When Sr2MgPtO6 (R-3) is calculated with HSE06, the computed lowest direct bandgap is 0.71 eV.
We ran r2SCAN on BaSnGeO5 (#15) and found that its density ρ is 5.87 g/cm3.